{"compound": "In₂PS", "space_group": "P6̄m2, hexagonal", "method": "r2SCAN", "mass per unit volume [g/cc]": 5.62, "E_compound − E_competing phases [meV/atom]": 224, "cohesive energy Ec [eV/atom]": 3.10, "density of states at the Fermi level [per eV per atom]": 0.23}